Calculated properties

Crystal  System  Theory  Remark  Hf 4f7/2 binding energy shift relative to the substrate peak [eV]  Hf 4f7/2 BE shift from the substrate line (initial-state part only) [eV]  Final-state contribution to the Hf 4f7/2 core-level shift relative to the substrate peak [eV]
fluorinated monoclinic HfO2(-111) surface (18.3 F/nm²)  surface Hf atom (bonded to 3 O and 4 F, and to O of the adsorbate; 2.1 Å below the adsorbate-free surface's top heavy atom) beside intact adsorbed CF3COOH, coverage 0.76 per nm²  r2SCAN ΔSCF on r2SCAN+rVV10 geometries  its lab check passed, but had no case like this; the surface is metastable, as it has a lower form; a bond of the surface opens; less sure for a transition metal in a compound  1.08  0.83  0.25